{"compound": "gaseous [Al(NMe2)3]2", "system": "name: tris(dimethylamido)aluminium dimer", "method": "binary-encounter-Bethe (BEB) theory on G0W0 levels//ωB97X-D3(BJ)", "remark": "not checked against measurements", "electron collisional ionisation rate coefficient in a Maxwellian plasma with kT_e = 2 eV [m³/s]": 2.4e-15, "electron collisional ionisation rate coefficient in a Maxwellian plasma with kT_e = 3 eV [m³/s]": 1.5e-14, "electron collisional ionisation rate coefficient in a Maxwellian plasma with kT_e = 5 eV [m³/s]": 8.6e-14, "electron collisional ionisation rate coefficient in a Maxwellian plasma with kT_e = 10 eV [m³/s]": 4.2e-13}